{"compound": "NH4Y(SO4)2·H2O", "space_group": "P21/c", "method": "r2SCAN meta-GGA", "effective mass of electrons [m0]": 3.80}
{"compound": "tetragonal TaCu2AgS4", "space_group": "I-42m", "method": "r2SCAN meta-GGA", "B0 [GPa]": 75}
{"compound": "hexagonal Al3AuIrNiZr3", "space_group": "P-6", "method": "r2SCAN meta-GGA", "mean Bader charge on zirconium atoms [e]": 1.64, "mean Bader charge on nickel atoms [e]": -3.03, "mean Bader charge on iridium atoms [e]": -3.09, "mean Bader charge on gold atoms [e]": -2.51, "mean Bader charge on aluminum atoms [e]": 1.24}
{"compound": "rhombohedral NpUN4", "space_group": "R-3m", "method": "r2SCAN meta-GGA", "average volume per atom [Å³/atom]": 12.0}
{"compound": "triclinic Pd13Sb2", "space_group": "P-1", "method": "r2SCAN meta-GGA", "ωp [eV]": 3.69, "Fermi-surface rms average of vF [×10⁵ m/s]": 3.76, "ρ0 × λ [×10⁻¹⁶ Ω m²]": 14.7, "min. plasma freq. [eV]": 3.31, "ħω_p (max) [eV]": 3.96, "resistivity–mean free path product along the best axis [×10⁻¹⁶ Ω m²]": 13.0}
{"compound": "orthorhombic Ta2MgN4", "space_group": "Cmcm", "method": "r2SCAN meta-GGA", "energy separation between the two highest valence bands [eV]": 0.19}
{"compound": "trigonal Ga2Ca2Se2S3", "space_group": "P-3m1", "method": "r²SCAN+rVV10", "sulfur 3p band centre (filled states only, valence band top at zero) [eV]": -1.63}
{"compound": "orthorhombic GaPd3O6", "space_group": "Cmmm", "method": "r2SCAN meta-GGA", "average Bader volume per Pd atom [Å³]": 13.1, "average Bader volume per Ga atom [Å³]": 8.2, "average Bader volume per O atom [Å³]": 10.5}
{"compound": "HfCl2F2", "space_group": "P2/c", "method": "r²SCAN+rVV10", "density of states effective mass for electrons [m0]": 2.6, "CB effective density of states at 300 K [cm⁻³]": 1.1e+20, "splitting between the lowest and second-lowest conduction bands [eV]": 0.09, "hole effective mass [m0]": 3.4, "DOS effective mass m*_DOS (holes) [m0]": 11, "effective density of states at the valence band edge at 300 K [cm⁻³]": 9.3e+20}
{"compound": "orthorhombic Zn3AuHf", "space_group": "Pnma", "method": "r2SCAN meta-GGA", "absorption cross section per unit volume of a small sphere in water from 400 to 700 nm [μm²/μm³]": 12, "absorption cross section per unit volume of a small sphere in water from 700 to 1350 nm [μm²/μm³]": 4.3}
{"compound": "trigonal Zn8Hf3Sc", "space_group": "P3m1", "method": "r2SCAN meta-GGA", "elastic modulus c11 [GPa]": 206, "elastic modulus c12 [GPa]": 69.0, "elastic modulus c13 [GPa]": 65.0, "elastic modulus c33 [GPa]": 206, "elastic modulus c44 [GPa]": 69.5, "elastic modulus c14 [GPa]": 2.2}
{"compound": "orthorhombic SnGaAuZr", "space_group": "Pmmm", "method": "r2SCAN meta-GGA", "electronic DOS at the Fermi energy [per eV per atom]": 0.38}